MACE-MPA-0 (machine-learned potential) predicts that AuSeO3 (space group P21/m) (remark: doubtful: it relaxed to a cell whose proportions differ from the given one's by over 8%) has a formation energy of -0.37 eV/atom.